We ran DFT (r2SCAN) on an interstitial hydrogen atom complexed with a carbon-for-oxygen substitution in ferroelectric orthorhombic HfO$_{2}$ (charge -1, at a 4-fold site of O, C1 symmetry, local vibrational mode: the 2nd highest of 3, a bend or wag of H across its bond to C) and found that its mode kinetic energy fraction on the defect H is 0.97.
When a fluorine-for-nitrogen substitution complexed with a boron-for-gallium substitution in wurtzite GaN (charge 0, C3v symmetry, local vibrational mode: the 3rd highest of 5) is calculated with DFT (r2SCAN) (remark: may lie within the host's longitudinal optical band), the mode kinetic energy fraction on N at 1.61 Å from the defect B atom (higher value of 2 such neighbors) is 0.26, the proportion of the vibrational mode's kinetic energy carried by an N neighbour 1.61 Å away from the B of the defect (lesser share of 2 such neighbours) is 0.24, the mode kinetic energy fraction on the defect F is 0.15, the mode kinetic energy fraction on the defect B is 0.13 and the fractional contribution to the kinetic energy of the mode from one nitrogen atom located 1.62 Å from the defect boron is 0.10.
When a missing oxygen atom complexed with a boron-for-silicon substitution in α-quartz SiO$_{2}$ [P3$_{2}$21] (charge +1, C1 symmetry, local vibrational mode: the 2nd highest of 4) is calculated with DFT (r2SCAN), the mode kinetic energy fraction on the defect B is 0.54, the mode kinetic energy fraction on O at 1.37 Å from the defect B atom (higher value of 2 such neighbors) is 0.18, the proportion of the vibrational mode's kinetic energy carried by an O neighbour 1.37 Å away from the B of the defect (lesser share of 2 such neighbours) is 0.12 and the angle between the c axis and the displacement of the defect B atom is 52 °.
When C on Si's site next to interstitial N in diamond cubic Si [Fd-3m] (charge +1, Cs symmetry, local vibrational mode: the 3rd highest of 5, mainly a stretch of Si-C) is calculated with DFT (r2SCAN), the mode kinetic energy fraction on the defect C is 0.75, the fraction of the mode's kinetic energy on a Si atom 1.69 Å from the defect's N atom is 0.17, the mode kinetic energy fraction on the defect N is 0.05 and the angle of the mode eigenvector to a ⟨111⟩ axis at the defect's carbon atom is 15 °.
When C on Si's site next to P on Si's site in 4H-SiC [P63mc] (4H polytype, charge +1, C1 symmetry, local vibrational mode: the 2nd highest of 7, mostly of atoms other than the defect's C and P, in a phonon gap) is calculated with DFT (r2SCAN), the E$_{kin}$(atom)/E$_{kin}$(mode) for one C at 1.72 Å from the defect C is 0.24, the fraction of the mode's kinetic energy on one C atom 1.68 Å from the defect C (larger fraction of 2 such atoms) is 0.21, the mode localisation by kinetic energy fraction on the more weakly participating of 2 C neighbours 1.68 Å from the defect's C is 0.10, the E$_{kin}$(atom)/E$_{kin}$(mode) for one C at 1.67 Å from the defect C is 0.09, the fraction of the mode's kinetic energy on a C atom 1.81 Å from the defect's P atom is 0.07 and the fraction of the mode's kinetic energy on a C atom 1.82 Å from the defect's P atom is 0.05.
When an oxygen self-interstitial in ordered Hf$_{0.5}$Zr$_{0.5}$O$_{2}$ [Pc] (polar orthorhombic phase, Hf and Zr in alternate (001) planes, charge 0, at a 3-fold site of O, C1 symmetry, local vibrational mode: the only one, mainly a stretch of O-O) is calculated with DFT (r2SCAN) (remark: the structure may be metastable in r2SCAN), the mode kinetic energy fraction on the defect O is 0.54 and the mode kinetic energy fraction on O at 1.45 Å from the defect's O is 0.44.